Relaxed structures from a DFT study of these cases:
- a Zn vacancy with added H near the interface of amorphous Al2O3 on ZnO(11-20)
- a Zn vacancy near the interface of amorphous Al2O3 on ZnO(11-20)

They can include metastable forms and reference structures, such as a clean host or a free molecule. Learned potentials proposed many of the starting structures, and made any amorphous part.

A periodic cell (Al50O139Zn63, charge -2), relaxed in r2SCAN:
252
Lattice="11.2082 0 0 0 10.4233 0 0 0 24.4161" pbc="T T T"
Zn 7.515 2.729 0.268
O 3.931 7.19 0.521
O 9.662 1.754 0.597
Zn 3.817 5.193 0.626
O 7.551 10.085 0.576
Zn 9.542 10.223 0.592
O 7.528 4.655 0.682
O 3.776 2.112 0.847
Zn 1.859 2.653 0.797
O 1.858 4.653 0.76
O 9.46 7.311 0.844
Zn 1.984 7.95 0.777
Zn 7.625 7.968 0.823
O 1.976 9.855 0.772
Zn 3.723 0.106 0.94
Zn 9.286 5.283 0.95
O 6.726 2.118 2.164
Zn 1.019 0.006 2.341
Zn 6.724 0.16 2.299
Zn 10.341 2.551 2.259
O 4.727 4.68 2.277
Zn 6.632 5.242 2.257
Zn 4.822 7.84 2.273
O 4.875 9.827 2.309
O 10.373 9.797 2.329
O 1.03 1.994 2.38
Zn 4.886 2.719 2.396
O 10.399 4.55 2.36
O 1.12 7.214 2.424
O 6.678 7.237 2.352
Zn 10.473 7.845 2.443
Zn 1.023 5.265 2.48
Zn 3.897 0.006 3.949
O 3.904 1.989 3.916
O 9.467 1.984 3.912
Zn 7.609 2.645 3.854
O 7.58 4.617 3.898
O 3.91 7.23 3.901
O 2.024 9.826 3.939
O 7.607 9.814 3.872
Zn 9.469 0.006 3.963
Zn 2.032 2.597 3.975
O 2.024 4.574 3.986
Zn 9.45 5.193 4.005
Zn 3.872 5.259 3.96
O 9.479 7.17 3.989
Zn 7.613 7.833 3.984
Zn 2.05 7.86 4.034
O 6.712 1.96 5.476
Zn 10.437 2.578 5.534
O 4.825 4.56 5.513
O 4.836 9.782 5.502
O 10.439 9.765 5.53
O 1.093 1.954 5.56
Zn 4.846 2.583 5.558
O 10.438 4.554 5.565
Zn 1.093 5.188 5.629
Zn 6.686 5.2 5.557
O 1.095 7.162 5.595
O 6.7 7.174 5.586
Zn 4.836 7.821 5.587
Zn 10.432 7.789 5.613
Zn 1.092 10.401 5.583
Zn 6.694 10.396 5.553
O 3.918 1.907 7.13
O 9.528 1.915 7.137
Zn 7.66 2.534 7.12
O 7.665 4.51 7.106
O 2.039 9.737 7.143
O 7.684 9.739 7.094
Zn 2.061 2.533 7.19
O 2.042 4.506 7.19
Zn 9.519 5.148 7.226
Zn 3.905 5.164 7.176
O 3.903 7.122 7.151
O 9.512 7.121 7.204
Zn 2.054 7.765 7.236
Zn 7.637 7.779 7.233
Zn 3.921 10.342 7.221
Zn 9.525 10.358 7.2
O 4.973 9.613 8.588
O 6.775 1.859 8.733
Zn 4.911 2.488 8.735
O 4.902 4.513 8.697
Zn 6.738 5.127 8.744
O 1.129 1.878 8.783
Zn 10.469 2.478 8.772
O 10.453 4.455 8.804
Zn 1.118 5.097 8.845
O 1.134 7.057 8.812
O 6.756 7.086 8.846
Zn 4.838 7.744 8.849
Zn 10.505 7.739 8.811
O 10.445 9.703 8.779
Zn 1.153 10.312 8.82
Zn 6.719 10.287 8.79
Zn 7.71 2.458 10.338
O 7.7 4.438 10.302
O 7.759 9.632 10.319
O 9.571 1.782 10.384
O 4 2.436 10.385
Zn 2.113 2.472 10.37
Zn 3.939 4.867 10.404
O 3.966 6.919 10.398
O 9.593 7.028 10.409
Zn 2.171 7.689 10.421
Zn 7.714 7.67 10.45
O 1.785 9.527 10.39
O 1.978 4.508 10.474
Zn 9.571 5.039 10.477
Zn 9.628 10.2 10.514
Zn 10.578 2.334 11.946
O 1.243 1.754 12.016
O 6.828 1.789 12.024
Zn 4.922 2.432 12.042
Zn 6.836 5.051 11.978
Zn 4.867 7.703 11.976
O 4.995 9.618 11.966
Zn 6.806 10.154 11.973
O 10.54 4.305 12.077
O 4.968 4.503 12.127
Zn 10.512 7.598 12.052
Zn 1.227 10.165 12.08
Zn 1.178 5.092 12.198
O 6.772 7.025 12.204
O 10.495 9.577 12.217
O 1.232 7.112 12.276
O 8.036 4.1 13.132
O 9.259 6.49 13.207
O 8.047 9.255 13.205
O 3.697 1.566 13.318
O 2.637 9.413 13.255
O 9.335 1.514 13.42
Al 7.776 2.412 13.41
O 2.506 4.141 13.357
O 3.782 6.764 13.413
Al 4.182 10.27 13.41
Al 2.143 2.385 13.465
Al 7.869 7.539 13.548
Al 9.687 4.796 13.636
Al 4.04 5.006 13.585
Al 2.319 7.743 13.589
Al 9.598 9.926 13.879
O 0.682 2.795 14.384
O 0.225 5.475 14.372
O 11.103 0.233 14.627
O 5.418 10.02 14.583
Al 10.45 1.925 14.842
O 6.819 1.988 14.822
O 9.968 8.329 14.811
O 4.9 4.18 14.883
O 9.568 3.667 15.064
Al 11.15 7.028 15.122
O 1.375 8.074 15.115
O 7.542 7.323 15.32
Al 6.772 0.248 15.376
Al 1.304 4.283 15.356
O 8.543 10.342 15.528
O 2.749 5.546 15.703
Al 0.991 9.819 15.725
O 2.4 0.316 15.914
Al 6.159 3.21 15.94
O 2.463 3.036 16.073
Al 8.996 7.85 16.244
Al 3.79 4.153 16.305
O 6.856 4.859 16.254
O 4.991 7.698 16.342
Al 6.335 6.543 16.412
O 10.133 1.806 16.611
O 10.293 6.668 16.632
Al 9.936 3.56 16.788
Al 3.145 1.533 16.934
O 0.312 4.368 16.902
O 4.699 2.687 16.979
Al 3.428 6.747 16.963
O 6.359 0.069 17.085
Al 9.436 0.186 17.086
O 11.055 9.712 17.223
O 7.303 2.76 17.355
O 4.511 5.376 17.517
Al 5.019 9.157 17.601
O 1.711 6.791 17.744
O 8.681 8.776 17.693
Al 7.401 4.585 17.923
O 4.001 0.128 17.957
Al 0.151 5.906 17.975
O 7.173 6.557 18.025
Al 7.012 1.277 18.224
O 9.171 4.44 18.163
O 3.828 7.945 18.371
O 2.144 1.6 18.544
O 8.663 0.741 18.63
O 2.752 4.167 18.942
Al 7.563 8.069 18.872
Al 11.081 9.037 18.871
Al 1.303 3.063 19.136
Al 4.484 4.48 19.057
O 10.666 7.314 19.136
Al 2.335 7.655 19.14
Al 2.826 0.129 19.233
O 6.119 9.077 19.152
O 6.246 4.166 19.25
O 1.608 9.244 19.334
O 10.843 2.4 19.381
O 0.358 4.772 19.429
Al 9.947 3.963 19.753
O 6.277 1.477 19.926
Al 9.663 1.272 20.087
O 10.367 9.958 20.213
O 8.626 2.784 20.332
Al 5.705 10.252 20.43
Al 6.952 3.134 20.531
O 2.19 6.664 20.508
O 8.136 7.729 20.506
Al 9.785 6.96 20.646
Al 2.312 4.823 20.693
O 3.908 10.293 20.7
O 4.184 4.734 20.812
O 1.714 3.076 20.924
O 9.446 5.238 20.926
O 6.863 4.388 21.823
O 11.016 7.625 21.779
O 6.631 9.664 21.831
O 1.368 0.175 22.049
O 10.128 1.195 21.987
Al 10.863 9.953 21.967
Al 5.276 5.095 22.121
Al 7.091 7.801 22.115
Al 1.626 1.981 22.23
O 5.444 6.857 22.153
Al 1.594 7.115 22.153
O 1.824 5.3 22.391
Al 3.125 10.126 22.362
Al 8.623 4.954 22.524
O 2.918 8.289 22.56
O 3.285 1.596 22.734
O 8.457 6.803 22.801
O 8.77 3.314 23.129
Al 10.107 2.284 23.387
Al 4.57 7.942 23.417
O 10.146 9.235 23.439
O 0.66 2.772 23.528
O 4.615 4.191 23.518
O 6.112 1.596 23.615
O 10.289 5.338 23.608
Al 10.208 7.375 23.558
O 4.508 9.829 23.583
Al 6.349 10.184 23.597
Al 4.544 2.416 23.674
Al 0.831 5.121 23.794
O 6.38 8.268 23.808
O 0.859 7.017 23.929

A periodic cell (Al50O139Zn63), relaxed in r2SCAN:
252
Lattice="11.2082 0 0 0 10.4233 0 0 0 24.4161" pbc="T T T"
Zn 7.535 2.701 0.266
O 3.925 7.17 0.507
O 9.625 1.744 0.578
Zn 3.808 5.17 0.621
O 7.536 10.065 0.618
Zn 9.525 10.209 0.602
O 7.53 4.622 0.679
O 3.758 2.092 0.836
Zn 1.838 2.629 0.785
O 1.844 4.635 0.752
O 9.449 7.302 0.846
Zn 1.982 7.932 0.791
O 1.967 9.833 0.779
Zn 3.713 0.088 0.947
Zn 9.277 5.272 0.948
Zn 7.611 7.958 0.853
O 6.69 2.091 2.179
Zn 6.612 5.201 2.244
Zn 6.689 0.138 2.333
Zn 10.301 2.525 2.254
O 4.704 4.651 2.276
Zn 4.798 7.81 2.27
O 4.841 9.797 2.335
O 10.342 9.779 2.349
Zn 0.993 10.407 2.334
O 0.992 1.971 2.363
Zn 4.85 2.687 2.401
O 10.372 4.523 2.365
O 1.09 7.183 2.414
O 6.65 7.2 2.358
Zn 0.996 5.232 2.472
Zn 10.448 7.825 2.454
O 3.852 1.953 3.918
O 9.417 1.954 3.908
Zn 7.557 2.614 3.867
O 7.54 4.587 3.908
Zn 3.834 5.223 3.945
O 3.869 7.197 3.894
O 7.553 9.782 3.923
Zn 1.981 2.563 3.962
O 1.986 4.541 3.987
Zn 9.409 5.163 3.993
O 9.437 7.143 3.992
Zn 2.008 7.828 4.024
Zn 7.57 7.798 3.99
O 1.974 9.795 3.955
Zn 3.852 10.393 3.966
Zn 9.418 10.402 3.97
O 1.021 1.925 5.548
O 6.646 1.925 5.495
Zn 10.365 2.549 5.529
O 4.772 4.523 5.516
Zn 6.631 5.167 5.546
Zn 4.777 2.544 5.56
O 10.382 4.526 5.573
Zn 1.038 5.154 5.606
O 1.037 7.13 5.585
O 6.647 7.145 5.601
Zn 4.783 7.788 5.565
Zn 10.378 7.762 5.608
O 10.355 9.741 5.577
O 4.763 9.752 5.555
Zn 1.016 10.374 5.569
Zn 6.629 10.364 5.588
O 3.829 1.873 7.142
O 9.442 1.892 7.142
Zn 7.574 2.512 7.128
O 7.602 4.489 7.119
O 3.838 7.092 7.14
Zn 1.974 2.509 7.162
O 1.974 4.485 7.196
Zn 3.841 5.129 7.152
Zn 9.455 5.129 7.206
O 9.453 7.106 7.217
Zn 1.988 7.739 7.203
Zn 7.58 7.753 7.228
O 1.931 9.71 7.165
O 7.568 9.72 7.196
Zn 3.827 10.304 7.25
Zn 9.42 10.338 7.215
Zn 4.818 2.464 8.723
O 4.845 4.479 8.685
Zn 6.673 5.112 8.732
O 4.803 9.6 8.708
O 6.678 1.832 8.754
O 1.013 1.855 8.765
Zn 10.359 2.476 8.761
O 10.383 4.453 8.814
Zn 1.043 5.111 8.814
O 1.06 7.077 8.816
Zn 4.787 7.704 8.79
Zn 10.424 7.739 8.808
Zn 1.001 10.288 8.788
O 6.699 7.077 8.872
O 10.27 9.704 8.878
Zn 6.561 10.268 8.85
Zn 7.576 2.449 10.347
Zn 2.033 2.496 10.272
O 7.636 4.427 10.307
Zn 2.17 7.726 10.338
O 9.438 1.779 10.393
O 3.917 2.428 10.406
Zn 3.879 4.801 10.373
Zn 9.494 5.065 10.45
O 3.906 6.848 10.35
O 9.504 7.059 10.434
O 1.752 9.561 10.373
O 1.909 4.512 10.45
Zn 7.63 7.703 10.457
Zn 9.316 10.212 10.537
O 7.404 9.658 10.568
Zn 0.916 10.296 11.828
Zn 10.456 2.424 11.887
Zn 4.86 7.423 11.928
O 1.132 1.807 11.955
Zn 6.815 5.034 11.977
Zn 10.482 7.604 12.034
O 6.721 1.76 12.086
Zn 4.839 2.402 12.052
O 10.509 4.37 12.07
O 4.954 4.475 12.118
O 4.24 9.308 12.068
Zn 1.148 5.155 12.151
O 1.248 7.198 12.234
O 10.358 9.586 12.209
O 6.743 7.026 12.262
Zn 6.507 10.149 12.325
O 8.038 4.115 13.127
O 3.173 9.312 13.139
Al 2.027 2.489 13.349
O 2.475 4.195 13.31
O 9.26 6.536 13.251
O 7.978 9.282 13.324
O 9.318 1.541 13.419
O 3.572 1.662 13.397
Al 7.75 2.434 13.398
O 3.809 6.678 13.436
Al 2.401 7.685 13.504
Al 9.682 4.836 13.645
Al 4.051 4.936 13.593
Al 7.854 7.549 13.59
Al 9.588 9.961 13.902
Al 3.861 0.164 14.23
O 0.277 5.538 14.346
O 5.547 10.199 14.333
O 0.667 2.86 14.378
O 11.18 0.298 14.565
O 6.868 2.025 14.85
Al 10.436 1.984 14.822
O 10.03 8.396 14.836
O 4.909 4.145 14.899
O 1.462 8.196 14.959
O 9.581 3.717 15.074
Al 0.011 7.092 15.09
Al 6.869 0.291 15.366
Al 1.323 4.316 15.359
O 7.578 7.357 15.361
O 8.623 10.414 15.545
O 2.664 0.258 15.607
O 2.77 5.529 15.721
Al 1.032 9.866 15.667
Al 6.197 3.237 15.959
O 2.466 3.006 16.086
Al 3.799 4.133 16.331
O 6.883 4.887 16.264
O 5.004 7.737 16.323
Al 9.059 7.847 16.26
Al 6.359 6.568 16.438
O 10.203 1.841 16.596
O 10.392 6.714 16.609
Al 9.979 3.593 16.796
O 0.348 4.405 16.891
O 6.346 0.077 17.031
Al 3.205 1.564 16.954
O 4.727 2.641 16.953
Al 3.476 6.732 16.982
Al 9.521 0.228 17.102
O 11.196 9.773 17.186
O 7.324 2.776 17.362
O 4.568 5.371 17.502
O 1.768 6.841 17.721
O 8.802 8.817 17.694
Al 5.058 9.126 17.657
O 3.933 0.055 17.857
Al 7.441 4.603 17.935
Al 0.21 5.929 17.98
O 7.222 6.622 18.02
Al 7.04 1.279 18.217
O 9.211 4.475 18.156
O 3.927 7.884 18.429
O 2.155 1.574 18.479
O 8.695 0.761 18.609
Al 11.137 9.033 18.846
O 2.81 4.146 18.905
Al 7.644 8.126 18.876
Al 1.34 3.06 19.119
Al 4.524 4.527 19.088
O 10.712 7.312 19.121
O 6.192 9.144 19.139
Al 2.853 0.127 19.238
O 6.28 4.194 19.25
Al 2.4 7.652 19.16
O 1.662 9.235 19.314
O 10.876 2.408 19.352
O 0.42 4.769 19.415
Al 9.991 3.976 19.751
O 6.307 1.493 19.91
Al 9.703 1.279 20.089
O 10.413 9.965 20.161
O 8.663 2.801 20.304
Al 6.992 3.152 20.535
O 2.197 6.647 20.498
O 8.185 7.764 20.501
Al 5.761 10.279 20.463
Al 9.821 6.981 20.649
Al 2.324 4.812 20.699
O 3.955 10.303 20.667
O 4.196 4.751 20.822
O 1.763 3.047 20.894
O 9.498 5.254 20.916
O 6.89 4.401 21.816
O 11.05 7.694 21.758
O 6.666 9.668 21.849
Al 10.885 9.907 21.945
O 1.393 0.154 22.008
O 10.137 1.162 21.956
Al 5.301 5.095 22.136
O 5.47 6.857 22.143
Al 1.61 7.119 22.149
Al 7.115 7.802 22.128
Al 1.647 1.958 22.216
O 1.809 5.292 22.378
Al 3.151 10.118 22.352
Al 8.666 4.956 22.519
O 2.946 8.282 22.528
O 3.309 1.577 22.712
O 8.492 6.81 22.778
O 8.796 3.305 23.09
Al 10.11 2.251 23.366
Al 4.584 7.93 23.415
O 10.146 9.241 23.442
O 0.664 2.719 23.507
O 4.624 4.178 23.514
O 6.126 1.584 23.62
O 10.292 5.342 23.608
Al 10.207 7.39 23.571
O 4.519 9.816 23.585
Al 6.358 10.174 23.623
Al 4.553 2.401 23.677
Al 0.832 5.138 23.795
O 6.395 8.255 23.812
O 0.863 7.024 23.912

A periodic cell (Al50O139Zn63), relaxed in r2SCAN:
252
Lattice="11.2082 0 0 0 10.4233 0 0 0 24.4161" pbc="T T T"
Zn 7.506 2.717 0.261
O 3.932 7.182 0.523
O 9.68 1.747 0.598
Zn 3.819 5.182 0.614
O 7.555 10.071 0.589
Zn 9.548 10.216 0.588
O 7.536 4.624 0.725
Zn 1.859 2.639 0.797
O 1.861 4.638 0.759
O 9.462 7.293 0.846
Zn 1.978 7.931 0.767
Zn 7.627 7.947 0.812
O 1.986 9.832 0.815
Zn 3.733 0.093 0.931
O 3.776 2.101 0.851
Zn 9.296 5.262 0.936
O 6.721 2.103 2.192
Zn 6.725 0.147 2.298
Zn 10.341 2.544 2.26
O 4.723 4.674 2.284
Zn 6.628 5.236 2.27
Zn 4.819 7.831 2.258
O 4.871 9.82 2.334
O 10.373 9.789 2.345
Zn 1.022 -0.001 2.357
O 1.034 1.987 2.395
Zn 4.88 2.708 2.394
O 10.401 4.541 2.372
O 1.12 7.204 2.437
O 6.677 7.23 2.361
Zn 10.474 7.833 2.433
Zn 1.029 5.252 2.467
O 3.905 1.99 3.94
O 9.473 1.984 3.934
Zn 7.613 2.645 3.857
O 7.582 4.619 3.921
O 3.913 7.232 3.914
O 7.608 9.814 3.898
Zn 3.9 0.006 3.954
Zn 9.475 0.007 3.962
Zn 2.03 2.595 3.983
O 2.022 4.575 3.999
Zn 9.457 5.19 3.998
Zn 3.869 5.256 3.953
O 9.484 7.172 4.003
Zn 7.619 7.828 3.974
Zn 2.048 7.857 4.028
O 2.025 9.827 3.978
O 6.718 1.971 5.505
Zn 10.44 2.584 5.545
O 4.824 4.579 5.533
O 4.839 9.794 5.543
Zn 6.706 10.412 5.549
O 1.1 1.964 5.596
Zn 4.85 2.599 5.561
O 10.437 4.562 5.581
Zn 1.093 5.192 5.626
Zn 6.689 5.212 5.557
O 1.103 7.173 5.618
O 6.704 7.19 5.599
Zn 4.839 7.822 5.572
Zn 10.44 7.794 5.606
O 10.434 9.776 5.562
Zn 1.094 10.413 5.601
Zn 7.671 2.559 7.129
O 7.662 4.536 7.125
O 7.676 9.756 7.13
O 3.927 1.927 7.152
O 9.537 1.929 7.171
Zn 2.064 2.554 7.22
O 2.046 4.53 7.206
Zn 3.905 5.184 7.177
Zn 9.524 5.159 7.23
O 9.516 7.14 7.215
O 3.914 7.153 7.172
Zn 2.054 7.776 7.243
Zn 7.648 7.783 7.23
O 2.046 9.756 7.184
Zn 3.926 10.369 7.22
Zn 9.53 10.376 7.214
O 4.964 9.653 8.635
O 6.779 1.886 8.75
O 4.886 4.54 8.726
O 1.149 1.901 8.831
Zn 4.913 2.521 8.752
Zn 10.486 2.502 8.803
O 10.463 4.479 8.815
Zn 6.731 5.149 8.752
O 1.137 7.08 8.837
O 6.738 7.119 8.849
Zn 10.499 7.746 8.819
Zn 4.842 7.766 8.848
O 10.459 9.719 8.807
Zn 1.145 10.344 8.836
Zn 6.729 10.328 8.792
Zn 1.124 5.107 8.859
O 7.695 4.464 10.298
O 7.757 9.65 10.315
O 9.599 1.805 10.419
O 4.006 2.32 10.384
Zn 7.737 2.487 10.354
Zn 3.928 4.947 10.411
O 3.95 6.99 10.4
O 9.582 7.046 10.405
O 1.794 9.571 10.414
Zn 2.127 2.465 10.46
O 2.003 4.503 10.476
Zn 9.566 5.053 10.49
Zn 2.131 7.71 10.453
Zn 7.711 7.681 10.463
Zn 9.621 10.231 10.542
O 6.822 1.802 12.01
Zn 10.63 2.348 12.002
Zn 4.91 2.444 12.049
Zn 6.827 5.061 11.983
Zn 4.864 7.709 12.007
O 5.025 9.626 12.014
Zn 6.832 10.194 11.97
O 1.295 1.762 12.117
O 10.533 4.323 12.074
O 4.947 4.514 12.093
Zn 10.492 7.587 12.071
Zn 1.198 10.204 12.13
Zn 1.17 5.072 12.211
O 6.754 7.041 12.196
O 1.227 7.112 12.245
O 10.487 9.57 12.221
O 8.026 4.104 13.117
O 9.229 6.494 13.19
O 8.03 9.263 13.206
O 2.643 9.395 13.212
O 9.316 1.516 13.413
O 3.733 1.582 13.357
Al 7.766 2.42 13.408
O 2.491 4.155 13.369
O 3.767 6.765 13.399
Al 4.149 10.288 13.441
Al 9.669 4.804 13.644
Al 4.033 5.009 13.568
Al 7.848 7.542 13.561
Al 2.299 7.737 13.581
Al 2.182 2.388 13.681
Al 9.578 9.927 13.905
O 0.593 2.848 14.354
O 0.203 5.512 14.358
O 11.093 0.24 14.615
O 5.438 9.981 14.555
Al 10.406 1.931 14.845
O 6.787 1.983 14.8
O 9.926 8.321 14.834
O 4.915 4.21 14.858
O 9.525 3.687 15.08
Al 11.135 7.047 15.144
O 1.357 8.092 15.094
Al 1.279 4.319 15.316
O 7.505 7.309 15.316
Al 6.781 0.255 15.374
O 8.544 10.377 15.516
O 2.723 5.538 15.715
Al 0.979 9.828 15.716
O 2.411 0.34 15.774
O 2.509 2.979 15.815
Al 6.158 3.211 15.934
O 6.867 4.848 16.248
Al 3.78 4.147 16.258
O 4.963 7.7 16.329
Al 8.958 7.786 16.269
Al 6.293 6.516 16.418
O 10.134 1.806 16.612
O 10.287 6.64 16.639
Al 9.955 3.561 16.79
Al 3.159 1.51 16.867
O 4.663 2.682 16.939
O 0.35 4.35 16.893
Al 3.424 6.739 16.975
O 6.336 0.065 17.067
Al 9.439 0.175 17.087
O 11.076 9.719 17.217
O 7.28 2.742 17.345
O 4.538 5.37 17.472
Al 5.015 9.128 17.61
O 1.713 6.815 17.738
O 8.686 8.784 17.676
O 3.948 0.082 17.877
Al 7.414 4.571 17.912
Al 0.168 5.906 17.983
O 7.189 6.572 17.999
Al 7.013 1.261 18.223
O 9.181 4.428 18.157
O 3.859 7.904 18.402
O 2.143 1.611 18.451
O 8.664 0.733 18.626
O 2.761 4.168 18.885
Al 7.57 8.078 18.87
Al 11.094 9.038 18.87
Al 4.492 4.49 19.034
Al 1.308 3.06 19.108
O 10.673 7.314 19.13
Al 2.347 7.663 19.15
O 6.127 9.094 19.143
Al 2.823 0.15 19.201
O 6.252 4.169 19.233
O 1.621 9.256 19.32
O 10.852 2.392 19.377
O 0.373 4.762 19.422
Al 9.954 3.954 19.752
O 6.274 1.476 19.916
Al 9.667 1.266 20.087
O 10.374 9.954 20.21
O 8.63 2.78 20.326
Al 5.711 10.256 20.436
Al 6.953 3.133 20.517
O 2.177 6.658 20.5
O 8.138 7.726 20.501
Al 9.789 6.96 20.641
Al 2.311 4.818 20.671
O 3.907 10.311 20.668
O 4.181 4.736 20.786
O 1.75 3.054 20.885
O 9.455 5.234 20.916
O 6.861 4.383 21.81
O 11.016 7.618 21.78
O 6.629 9.658 21.834
O 1.369 0.177 22.048
O 10.127 1.191 21.988
Al 10.866 9.949 21.969
Al 5.27 5.09 22.104
O 5.442 6.851 22.149
Al 7.09 7.791 22.113
Al 1.635 1.985 22.216
Al 1.593 7.1 22.152
Al 3.127 10.124 22.342
O 1.825 5.28 22.375
Al 8.622 4.947 22.505
O 2.917 8.284 22.55
O 3.288 1.591 22.733
O 8.453 6.79 22.801
O 8.76 3.311 23.136
Al 10.106 2.284 23.383
Al 4.566 7.934 23.41
O 10.156 9.225 23.446
O 0.663 2.795 23.51
O 4.617 4.185 23.51
O 6.114 1.585 23.635
O 10.289 5.324 23.602
Al 10.215 7.361 23.554
O 4.505 9.823 23.579
Al 6.351 10.173 23.601
Al 4.545 2.409 23.674
Al 0.832 5.078 23.775
O 6.378 8.261 23.811
O 0.864 6.991 23.927
